First-principles data

| crystal | space group | system | method | remark | result |
|---|---|---|---|---|---|
| ferroelectric NbLiO₃ | - | under biaxial strain of +3% in the (11-20) plane, other dimensions fixed | DFT-PBEsol | - | hole mass (harmonic mean over directions) 2.175 m_e; energy relative to the unstrained cell 14.34 meV/atom; mean in-plane stress, positive in tension 7.228 GPa |
| GaAlO3 | R3m | +1.6% biaxial strain in the (11-20) plane | DFT-PBE | - | hole mass (harmonic mean over directions) 0.775 m_e; energy relative to the unstrained cell 5.100 meV/atom; mean in-plane stress, positive in tension 5.116 GPa |
| Co₇Ti₄Ge₃Si₃ | R3m | biaxial ε_∥ = -2%, (0001) plane | DFT-PBEsol | doubtful: the average over energy may be far from the value at the Fermi level itself, and can even change the other way | density of states within about 0.4 eV of the Fermi level 0.730 states/eV per atom |
| cubic LaAlO3 | Pm-3m | +2% biaxial strain in the (111) plane | RPBE+D3 | - | energy relative to the unstrained cell 10.86 meV/atom; mean in-plane stress, positive in tension 7.903 GPa |
| Ir₂Mn₅Mo | Amm2 | - | BLYP | doubtful: it includes the strain energy of another functional's geometry | energy of formation -0.04 eV per atom |
| AlB₃N₄ | Imm2 | under an applied pressure of 3 GPa | PBE+D4 | - | mean electron mass 0.64 electron masses |
| W4Mo3N7 | P-6m2 | -2.4% biaxial strain in the (11-20) plane | DFT-PBEsol | - | density of states within about 0.4 eV of the Fermi level 0.517 states/eV per atom; energy relative to the unstrained cell 30.61 meV/atom; mean in-plane stress, positive in tension -20.67 GPa |
| AlGaInN₃ | P3m1 | biaxial ε_∥ = +0.75%, (11-20) plane | HSE06@PBE | - | computed smallest direct gap 2.646 eV |